TiN (Fm-3m, cubic), B step (close-packed, with a triangular microfacet) on the Ti-ended (111) surface, unreconstructed, one layer high, from the vicinal (332) surface with terraces 13.8 Å wide, lowest-energy edge termination in PBEsol at midway chemical potentials, whose least coordinated atom is Ti with 3 neighbours, with 0.67 more N atoms per period than the crystal and its terraces would have
functional: RPBE on rescaled PBEsol geometries
remark: the same calculation in r2SCAN+rVV10 missed its lab check; the unreconstructed terrace may be unstable against steps
step formation energy per period (chemical potentials midway between the pure elements' limits): -532 meV
step formation energy per length (chemical potentials midway between the pure elements' limits): -175.7 meV/Å
step formation energy per period (Ti-rich, at pure Ti's chemical potential): 491 meV
step formation energy per period (N-rich, at pure N's chemical potential): -1555 meV